Relaxed structures from a DFT study of Ni on Si's site at the C core of the Frank partial of vacancy type in SiC (P63mc)

They can include metastable forms and reference structures, such as a clean host or a free molecule. Learned potentials proposed many of the starting structures, and made any amorphous part.

The defect in the dipole's cell (C360NiSi359), relaxed in r2SCAN:
720
Lattice="15.9459 -19.0004 0.0069 16.0182 19.0004 0.1043 0 0 12.3107" pbc="T T T"
C 17.714 -11.622 0.031
C 15.938 -9.071 0.033
C 14.207 -6.494 0.039
C 10.736 -3.739 0.033
Si 21.258 -10.864 0.054
C 21.253 -8.98 0.058
Si 19.474 -8.423 0.053
Si 24.801 -8.035 0.067
C 19.486 -6.537 0.069
Si 15.99 -5.93 0.06
Si 21.241 -5.859 0.074
C 16.042 -4.06 0.09
C 21.259 -3.994 0.091
Si 12.568 -3.354 0.076
Si 17.804 -3.436 0.1
C 17.88 -1.563 0.137
C 12.708 -1.525 0.148
Si 16.141 -0.937 0.14
Si 21.362 -0.911 0.145
C 8.968 2.856 0.114
Si 5.36 3.03 0.053
C 14.284 3.405 0.138
C 19.486 3.422 0.146
Si 10.718 3.739 0.133
Si 21.243 3.99 0.142
Si 16.025 4.055 0.136
C 10.681 5.6 0.107
Si 7.102 5.774 0.075
C 16.004 5.928 0.114
C 21.27 5.85 0.105
Si 12.451 6.372 0.109
Si 17.766 6.572 0.11
C 7.123 7.675 0.068
C 12.466 8.251 0.092
C 17.767 8.465 0.09
Si 10.659 8.685 0.084
Si 15.99 9.079 0.089
C 10.665 10.565 0.067
Si 10.999 -0.896 0.173
C 11.004 0.896 0.22
C 16.118 0.929 0.168
Si 14.38 1.545 0.17
Si 19.536 1.553 0.208
C 21.272 0.918 0.294
Si 9.175 1.003 0.282
Si 7.984 -5.248 1.441
C 8.021 -3.35 1.361
C 25.256 0.462 1.352
C 16.761 -16.743 1.513
C 13.227 -14.038 1.517
Si 15.025 -13.485 1.535
C 9.728 -11.106 1.52
Si 13.285 -10.827 1.542
C 7.947 -8.4 1.498
Si 11.52 -8.161 1.534
C 11.534 -6.282 1.543
C 6.174 -5.679 1.482
C 2.629 -2.911 1.469
Si 4.467 -2.283 1.456
Si 24.231 -1.102 1.541
C 4.385 -0.396 1.478
Si 0.755 0.329 1.481
Ni 6.233 0.481 1.479
Si 27.181 0.53 1.493
C 6.308 2.536 1.546
Si 2.64 2.901 1.527
C 18.603 -14.174 1.556
Si 20.384 -13.464 1.581
C 15.04 -11.567 1.554
C 20.391 -11.548 1.593
Si 18.6 -10.976 1.578
C 18.597 -9.08 1.587
C 13.271 -8.937 1.553
C 23.927 -8.738 1.606
Si 16.831 -8.451 1.579
Si 22.12 -8.295 1.602
C 16.851 -6.563 1.597
C 22.122 -6.428 1.611
Si 18.616 -5.931 1.61
Si 13.351 -5.843 1.578
Si 23.87 -5.706 1.603
C 18.655 -4.059 1.634
C 13.414 -3.993 1.614
C 23.848 -3.886 1.599
Si 15.195 -3.422 1.631
Si 20.403 -3.4 1.638
Si 9.838 -3.059 1.566
Si 25.502 -2.974 1.596
C 29.109 -2.934 1.578
C 30.87 -0.305 1.571
C 27.358 2.52 1.577
Si 29.18 3.026 1.597
Si 7.999 3.35 1.629
Si 23.871 3.798 1.58
C 8.032 5.252 1.621
C 23.927 5.643 1.591
Si 25.749 5.998 1.608
Si 9.77 6.107 1.639
Si 15.12 6.535 1.649
Si 20.41 6.508 1.641
C 9.798 7.989 1.625
Si 7.981 8.386 1.609
C 15.121 8.421 1.631
C 20.415 8.39 1.622
Si 23.991 8.714 1.609
Si 13.328 8.941 1.628
Si 18.655 9.08 1.625
C 13.321 10.84 1.61
C 18.644 10.979 1.609
Si 11.513 11.3 1.604
Si 22.206 11.411 1.604
Si 16.86 11.634 1.608
C 11.499 13.215 1.594
C 16.844 13.553 1.593
Si 13.221 14.088 1.588
Si 18.643 14.177 1.589
Si 14.969 16.756 1.575
C 15.285 -1.556 1.674
C 20.496 -1.54 1.677
C 9.961 -1.226 1.719
Si 13.557 -0.925 1.686
Si 18.737 -0.935 1.68
C 13.549 0.919 1.711
C 18.692 0.929 1.735
Si 11.803 1.492 1.74
Si 16.955 1.562 1.707
C 11.665 3.308 1.676
C 16.889 3.438 1.678
C 22.086 3.36 1.686
Si 13.399 3.984 1.673
Si 18.635 4.057 1.68
C 13.364 5.836 1.651
C 18.635 5.932 1.652
C 8.715 -0.186 1.919
Si 22.163 1.516 1.873
C 7.374 -0.679 2.402
Si 24.475 1.275 2.837
Si 7.209 -2.566 2.878
C 14.029 -16.69 3.032
Si 8.852 -7.866 3.035
C 8.846 -5.971 3.004
Si 5.322 -4.948 3.018
C 5.363 -3.002 2.99
C 1.681 -0.318 3.014
Si 3.526 0.313 2.992
Si 15.859 -16.092 3.051
C 15.904 -14.166 3.074
Si 17.701 -13.54 3.093
Si 12.377 -13.301 3.057
C 17.713 -11.622 3.112
C 12.382 -11.388 3.077
Si 15.939 -10.965 3.099
Si 21.259 -10.864 3.138
Si 10.636 -10.579 3.062
C 15.938 -9.071 3.111
C 21.254 -8.98 3.138
C 10.605 -8.69 3.067
Si 14.183 -8.371 3.098
Si 19.474 -8.423 3.132
Si 24.801 -8.035 3.145
C 14.207 -6.495 3.115
C 19.486 -6.538 3.147
C 24.804 -6.165 3.142
Si 15.99 -5.93 3.137
Si 10.674 -5.595 3.078
Si 26.526 -5.266 3.139
C 10.729 -3.732 3.113
Si 22.996 -3.313 3.137
C 26.495 -3.337 3.134
Si 28.159 -2.333 3.112
C 23.159 -1.417 3.111
C 28.051 -0.271 3.059
Si 29.947 0.356 3.103
C 3.564 2.262 3.055
Si 5.37 2.999 3.066
C 24.691 3.092 3.099
Si 26.538 3.322 3.123
C 5.354 4.944 3.123
C 26.596 5.243 3.145
Si 23.069 6.326 3.141
C 7.123 7.672 3.149
C 23.073 8.198 3.146
C 10.665 10.565 3.146
C 21.306 10.844 3.146
Si 14.177 11.553 3.146
Si 19.542 11.589 3.146
C 14.15 13.494 3.13
C 19.536 13.508 3.131
Si 15.933 14.189 3.128
C 15.902 16.117 3.115
Si 17.728 16.755 3.109
Si 21.241 -5.859 3.152
C 16.043 -4.06 3.165
C 21.259 -3.994 3.169
Si 12.564 -3.353 3.152
Si 17.804 -3.436 3.177
C 17.881 -1.563 3.213
C 12.696 -1.523 3.221
Si 10.982 -0.897 3.25
Si 16.141 -0.936 3.213
Si 21.362 -0.911 3.222
C 16.119 0.929 3.241
Si 14.381 1.546 3.241
C 8.964 2.855 3.177
C 14.285 3.405 3.214
C 19.486 3.423 3.223
Si 10.717 3.74 3.204
Si 21.242 3.99 3.22
Si 16.025 4.056 3.213
C 10.681 5.6 3.182
Si 7.105 5.769 3.151
C 21.27 5.85 3.182
C 16.004 5.929 3.192
Si 12.451 6.372 3.186
Si 17.766 6.572 3.188
C 12.466 8.251 3.17
C 17.767 8.465 3.168
Si 10.659 8.685 3.162
Si 21.32 8.954 3.157
Si 15.99 9.079 3.167
C 15.976 10.981 3.151
C 11.009 0.894 3.292
Si 19.536 1.553 3.285
C 21.272 0.918 3.372
Si 9.19 1.006 3.372
Si 6.218 0.34 4.309
C 25.256 0.463 4.431
Si 7.987 -5.257 4.529
C 8.025 -3.366 4.46
C 2.635 -2.895 4.546
Si 4.467 -2.296 4.524
C 4.444 -0.339 4.52
C 16.768 -16.745 4.589
C 18.606 -14.183 4.633
C 13.227 -14.038 4.595
Si 15.024 -13.486 4.613
C 15.039 -11.568 4.633
C 9.728 -11.106 4.597
Si 13.285 -10.827 4.62
C 13.271 -8.937 4.63
C 7.947 -8.399 4.575
Si 11.521 -8.162 4.61
C 11.536 -6.283 4.617
C 6.175 -5.681 4.561
Si 24.231 -1.102 4.619
C 30.88 -0.304 4.649
Si 0.771 0.329 4.553
Si 27.181 0.531 4.572
C 6.307 2.342 4.598
Si 2.648 2.893 4.592
Si 20.388 -13.478 4.66
C 20.393 -11.558 4.675
Si 18.601 -10.98 4.657
C 18.599 -9.084 4.665
C 23.927 -8.741 4.684
Si 16.832 -8.452 4.656
Si 22.121 -8.296 4.68
C 16.852 -6.564 4.674
C 22.123 -6.429 4.689
Si 18.616 -5.932 4.688
Si 13.352 -5.844 4.653
Si 23.871 -5.706 4.681
C 18.655 -4.06 4.711
C 13.417 -3.994 4.687
C 23.848 -3.886 4.678
Si 15.197 -3.423 4.706
Si 20.403 -3.4 4.715
Si 9.838 -3.048 4.654
Si 25.502 -2.974 4.675
C 29.111 -2.933 4.656
C 15.289 -1.557 4.746
C 27.358 2.52 4.655
Si 29.179 3.026 4.676
Si 8.017 3.309 4.7
C 11.666 3.309 4.75
Si 23.871 3.798 4.658
Si 13.401 3.984 4.749
C 8.021 5.219 4.697
C 23.927 5.643 4.669
C 13.365 5.836 4.728
C 18.635 5.932 4.73
Si 25.749 5.998 4.685
Si 9.77 6.097 4.715
Si 15.12 6.535 4.727
Si 20.41 6.509 4.719
C 9.795 7.981 4.703
Si 7.981 8.382 4.688
C 15.121 8.421 4.71
C 20.415 8.39 4.7
Si 23.991 8.715 4.685
Si 13.328 8.941 4.706
Si 18.654 9.08 4.703
C 13.321 10.841 4.688
C 18.645 10.979 4.689
Si 11.513 11.3 4.683
Si 22.205 11.41 4.683
Si 16.862 11.636 4.686
C 11.5 13.215 4.672
C 16.847 13.559 4.671
Si 13.222 14.089 4.666
Si 18.647 14.18 4.666
Si 14.973 16.757 4.652
C 20.496 -1.54 4.754
C 9.973 -1.21 4.822
Si 13.563 -0.925 4.755
Si 18.737 -0.935 4.756
C 13.559 0.918 4.782
C 18.692 0.929 4.811
Si 11.817 1.493 4.809
Si 16.955 1.562 4.782
C 16.888 3.438 4.755
C 22.085 3.36 4.763
Si 18.635 4.057 4.757
C 8.771 -0.13 5.023
Si 22.163 1.516 4.951
C 7.353 -0.613 5.427
Si 7.206 -2.523 5.939
Si 24.474 1.275 5.915
C 14.033 -16.69 6.109
Si 15.864 -16.093 6.128
Si 12.376 -13.301 6.135
Si 10.636 -10.58 6.139
C 10.607 -8.692 6.144
Si 8.854 -7.871 6.112
C 8.853 -5.981 6.082
Si 5.328 -4.943 6.096
C 5.364 -2.986 6.066
C 1.709 -0.316 6.09
C 28.055 -0.27 6.136
Si 3.543 0.324 6.082
C 3.569 2.254 6.134
Si 5.373 2.942 6.147
C 15.906 -14.168 6.151
Si 17.703 -13.546 6.17
C 17.713 -11.627 6.189
C 12.382 -11.389 6.154
Si 15.94 -10.967 6.176
Si 21.261 -10.87 6.214
C 15.94 -9.072 6.189
C 21.256 -8.984 6.216
Si 14.184 -8.372 6.176
Si 19.476 -8.426 6.209
Si 24.802 -8.036 6.223
C 14.208 -6.495 6.192
C 19.487 -6.539 6.225
C 24.805 -6.166 6.22
Si 15.991 -5.931 6.214
Si 21.241 -5.859 6.23
Si 10.679 -5.599 6.153
Si 26.526 -5.266 6.217
C 16.044 -4.061 6.241
C 21.258 -3.994 6.247
C 10.741 -3.738 6.185
Si 12.574 -3.355 6.228
Si 22.995 -3.312 6.215
C 26.497 -3.337 6.212
Si 28.161 -2.332 6.19
C 23.158 -1.417 6.189
Si 29.955 0.357 6.181
C 24.691 3.092 6.177
Si 26.537 3.323 6.201
C 5.369 4.894 6.188
C 26.596 5.243 6.222
Si 7.109 5.753 6.228
Si 23.069 6.326 6.218
C 7.124 7.659 6.225
C 23.073 8.198 6.223
C 12.466 8.25 6.248
C 17.767 8.465 6.246
Si 10.659 8.681 6.239
Si 21.32 8.955 6.235
Si 15.991 9.08 6.245
C 10.665 10.563 6.223
C 21.307 10.845 6.225
C 15.977 10.983 6.229
Si 14.178 11.554 6.224
Si 19.544 11.592 6.224
C 14.153 13.495 6.208
C 19.54 13.514 6.209
Si 15.936 14.192 6.207
C 15.909 16.121 6.194
Si 17.735 16.757 6.192
Si 17.805 -3.436 6.254
C 17.882 -1.563 6.289
C 12.725 -1.528 6.296
Si 11.025 -0.895 6.324
Si 16.143 -0.937 6.289
Si 21.361 -0.911 6.3
C 16.122 0.928 6.318
Si 14.386 1.545 6.317
C 8.972 2.851 6.265
C 14.284 3.405 6.292
C 19.485 3.422 6.301
Si 10.726 3.741 6.283
Si 21.242 3.99 6.297
Si 16.025 4.055 6.29
C 10.681 5.599 6.26
C 21.27 5.85 6.26
C 16.004 5.929 6.27
Si 12.453 6.372 6.264
Si 17.766 6.572 6.266
C 11.056 0.899 6.373
C 21.271 0.918 6.45
Si 19.534 1.552 6.363
Si 9.252 1.016 6.453
C 8.04 -3.366 7.523
Si 6.266 0.327 7.517
C 25.256 0.463 7.508
C 6.18 -5.675 7.639
Si 7.996 -5.254 7.599
C 2.644 -2.889 7.627
Si 4.48 -2.294 7.613
C 4.479 -0.335 7.615
Si 0.788 0.331 7.635
Si 27.181 0.531 7.649
C 16.775 -16.746 7.666
C 18.609 -14.188 7.709
C 13.227 -14.038 7.672
Si 15.025 -13.486 7.69
Si 20.396 -13.5 7.733
C 15.039 -11.569 7.709
C 20.398 -11.574 7.745
C 9.728 -11.106 7.675
Si 18.604 -10.986 7.732
Si 13.285 -10.828 7.697
C 18.601 -9.088 7.742
C 13.272 -8.938 7.708
Si 16.833 -8.454 7.734
C 7.947 -8.401 7.652
Si 11.522 -8.164 7.688
C 11.539 -6.285 7.694
Si 13.354 -5.845 7.731
Si 9.856 -3.063 7.723
C 29.114 -2.931 7.734
Si 24.23 -1.102 7.697
C 30.891 -0.303 7.726
C 6.324 2.319 7.696
C 27.359 2.52 7.732
Si 2.652 2.891 7.678
Si 23.871 3.799 7.735
C 23.927 5.644 7.747
C 11.501 13.215 7.749
C 16.851 13.562 7.749
Si 13.223 14.09 7.744
Si 18.652 14.184 7.746
Si 14.977 16.758 7.731
C 23.927 -8.743 7.761
Si 22.122 -8.296 7.757
C 16.852 -6.565 7.752
C 22.123 -6.429 7.766
Si 18.616 -5.932 7.765
Si 23.871 -5.706 7.758
C 18.654 -4.06 7.788
C 13.421 -3.996 7.765
C 23.848 -3.886 7.755
Si 15.2 -3.423 7.784
Si 20.402 -3.4 7.793
Si 25.501 -2.973 7.752
C 15.299 -1.559 7.825
C 20.495 -1.54 7.832
Si 13.577 -0.926 7.836
Si 18.736 -0.935 7.835
Si 29.18 3.027 7.752
Si 8.025 3.308 7.789
C 11.668 3.312 7.832
C 16.888 3.437 7.833
C 22.085 3.36 7.841
Si 13.403 3.986 7.829
Si 18.635 4.056 7.835
C 8.021 5.215 7.778
C 13.365 5.837 7.806
C 18.635 5.932 7.808
Si 25.749 5.998 7.763
Si 9.771 6.095 7.794
Si 15.121 6.536 7.805
Si 20.41 6.509 7.797
C 9.795 7.979 7.781
Si 7.981 8.379 7.765
C 15.122 8.422 7.787
C 20.415 8.39 7.777
Si 23.991 8.714 7.763
Si 13.328 8.941 7.783
Si 18.655 9.081 7.781
C 13.321 10.841 7.765
C 18.646 10.982 7.767
Si 11.514 11.3 7.76
Si 22.207 11.413 7.761
Si 16.863 11.638 7.764
C 10.037 -1.231 7.884
C 13.574 0.918 7.864
C 18.691 0.929 7.89
Si 11.839 1.499 7.892
Si 16.953 1.561 7.862
C 8.831 -0.214 8.041
Si 22.162 1.515 8.028
C 7.5 -0.722 8.373
Si 7.238 -2.528 9.024
Si 24.474 1.275 8.992
C 5.38 -2.969 9.149
C 14.033 -16.69 9.184
Si 15.864 -16.092 9.205
C 15.906 -14.167 9.227
Si 17.703 -13.545 9.247
Si 12.377 -13.301 9.212
C 12.382 -11.389 9.232
Si 10.637 -10.58 9.217
C 10.608 -8.693 9.221
Si 8.856 -7.873 9.188
C 8.857 -5.986 9.156
Si 10.682 -5.603 9.231
Si 5.335 -4.933 9.177
C 1.723 -0.313 9.174
C 28.055 -0.27 9.211
Si 3.57 0.334 9.199
C 3.575 2.258 9.221
C 17.713 -11.627 9.264
Si 15.94 -10.966 9.253
Si 21.261 -10.868 9.286
C 15.94 -9.072 9.266
C 21.256 -8.983 9.29
Si 14.184 -8.372 9.254
Si 19.476 -8.425 9.286
Si 24.801 -8.036 9.3
C 14.208 -6.495 9.271
C 19.486 -6.539 9.302
C 24.805 -6.166 9.296
Si 15.991 -5.931 9.292
Si 21.241 -5.859 9.307
Si 26.526 -5.266 9.294
C 16.043 -4.061 9.321
C 21.258 -3.994 9.324
C 10.748 -3.744 9.263
Si 12.578 -3.357 9.306
Si 17.804 -3.436 9.333
Si 22.995 -3.312 9.292
C 26.496 -3.336 9.288
Si 28.161 -2.332 9.267
C 23.157 -1.417 9.267
Si 29.954 0.357 9.255
Si 5.379 2.932 9.26
C 24.691 3.092 9.254
Si 26.537 3.323 9.278
C 5.37 4.893 9.267
C 26.596 5.243 9.3
C 10.679 5.597 9.34
Si 7.108 5.754 9.308
C 21.27 5.85 9.338
C 16.004 5.928 9.347
Si 23.069 6.326 9.296
Si 12.452 6.371 9.342
Si 17.766 6.573 9.343
C 7.124 7.661 9.302
C 23.073 8.198 9.301
C 12.466 8.25 9.325
C 17.767 8.465 9.323
Si 10.658 8.682 9.318
Si 21.32 8.955 9.312
Si 15.991 9.08 9.323
C 10.665 10.563 9.3
C 21.308 10.845 9.301
C 15.978 10.984 9.306
Si 14.178 11.554 9.301
Si 19.546 11.595 9.302
C 14.154 13.496 9.285
C 19.545 13.52 9.287
Si 15.937 14.194 9.285
C 15.911 16.123 9.272
Si 17.74 16.761 9.274
C 17.882 -1.563 9.369
C 12.737 -1.531 9.375
Si 11.042 -0.897 9.402
Si 16.143 -0.938 9.371
Si 21.361 -0.911 9.378
C 11.052 0.899 9.437
C 16.121 0.928 9.402
Si 14.385 1.545 9.403
Si 19.534 1.552 9.441
C 8.961 2.844 9.351
C 14.285 3.404 9.372
C 19.485 3.422 9.379
Si 10.723 3.739 9.365
Si 21.242 3.99 9.375
Si 16.025 4.055 9.369
C 21.271 0.918 9.527
Si 9.245 1.005 9.525
C 8.053 -3.397 10.591
C 25.256 0.462 10.585
C 16.77 -16.744 10.742
C 13.227 -14.038 10.749
C 7.949 -8.399 10.73
C 6.181 -5.68 10.716
Si 8 -5.269 10.676
C 2.643 -2.885 10.706
Si 4.481 -2.273 10.704
Si 0.773 0.331 10.711
Si 27.181 0.531 10.725
C 18.605 -14.18 10.784
Si 15.025 -13.486 10.767
Si 20.386 -13.475 10.804
C 15.04 -11.568 10.787
C 20.392 -11.555 10.814
C 9.728 -11.106 10.753
Si 18.601 -10.979 10.807
Si 13.285 -10.828 10.775
C 18.598 -9.083 10.819
C 13.272 -8.938 10.786
C 23.927 -8.74 10.837
Si 16.831 -8.451 10.811
Si 22.121 -8.295 10.834
Si 11.521 -8.164 10.767
C 16.851 -6.564 10.83
C 22.123 -6.429 10.844
C 11.537 -6.286 10.775
Si 18.616 -5.932 10.843
Si 13.353 -5.844 10.811
Si 23.871 -5.706 10.836
C 13.418 -3.995 10.847
C 23.848 -3.886 10.832
Si 9.857 -3.061 10.795
Si 25.502 -2.974 10.829
C 29.112 -2.932 10.811
Si 24.23 -1.102 10.774
C 4.438 -0.315 10.764
C 30.881 -0.303 10.799
C 6.297 2.385 10.831
C 27.359 2.52 10.809
Si 2.648 2.896 10.766
Si 29.18 3.026 10.829
Si 23.871 3.799 10.813
C 23.927 5.643 10.824
Si 25.749 5.998 10.841
Si 7.98 8.383 10.841
Si 23.992 8.715 10.841
C 13.321 10.841 10.842
C 18.646 10.981 10.843
Si 11.513 11.3 10.837
Si 22.206 11.412 10.838
Si 16.863 11.639 10.841
C 11.5 13.215 10.826
C 16.851 13.562 10.827
Si 13.222 14.09 10.821
Si 18.653 14.188 10.825
Si 14.974 16.758 10.807
C 18.654 -4.06 10.867
Si 15.198 -3.423 10.865
Si 20.403 -3.4 10.871
C 15.293 -1.558 10.909
C 20.495 -1.54 10.91
C 10.026 -1.223 10.942
Si 13.568 -0.927 10.922
Si 18.736 -0.935 10.914
C 13.556 0.917 10.948
Si 16.954 1.562 10.942
Si 8.013 3.318 10.885
C 11.665 3.309 10.912
C 16.888 3.438 10.912
C 22.085 3.36 10.919
Si 13.4 3.984 10.907
Si 18.635 4.056 10.913
C 8.019 5.224 10.858
C 13.364 5.835 10.884
C 18.635 5.932 10.886
Si 9.769 6.098 10.874
Si 15.12 6.535 10.882
Si 20.41 6.509 10.874
C 9.795 7.982 10.858
C 15.121 8.421 10.864
C 20.415 8.391 10.855
Si 13.328 8.941 10.861
Si 18.655 9.081 10.858
C 18.692 0.929 10.969
Si 11.812 1.493 10.979
C 8.824 -0.171 11.07
Si 22.163 1.515 11.106
C 7.464 -0.721 11.276
Si 6.088 0.491 11.319
Si 7.223 -2.533 12.038
Si 24.475 1.275 12.07
C 8.852 -5.982 12.241
Si 5.331 -4.937 12.249
C 5.378 -2.985 12.217
C 14.03 -16.69 12.262
Si 15.861 -16.092 12.283
C 15.905 -14.166 12.305
Si 17.703 -13.541 12.325
Si 12.377 -13.301 12.29
C 12.382 -11.389 12.31
Si 15.94 -10.965 12.331
Si 10.637 -10.58 12.295
C 10.607 -8.692 12.3
Si 14.183 -8.371 12.332
Si 8.854 -7.871 12.27
Si 10.677 -5.6 12.311
Si 28.159 -2.333 12.344
C 23.158 -1.417 12.344
C 1.666 -0.317 12.255
C 28.052 -0.27 12.289
Si 3.497 0.316 12.303
Si 29.95 0.357 12.333
C 3.557 2.272 12.307
C 24.691 3.092 12.332
C 5.344 4.964 12.338
C 15.902 16.118 12.349
C 24.804 -6.165 12.374
Si 26.526 -5.266 12.372
Si 22.996 -3.313 12.37
C 26.496 -3.337 12.366
Si 26.538 3.322 12.356
C 26.596 5.243 12.378
Si 23.069 6.326 12.374
C 23.074 8.198 12.379
Si 21.32 8.955 12.39
C 21.307 10.844 12.379
C 15.976 10.982 12.382
Si 14.177 11.553 12.378
Si 19.545 11.593 12.379
C 14.151 13.494 12.362
C 19.542 13.515 12.364
Si 15.933 14.19 12.363
Si 17.727 16.756 12.354
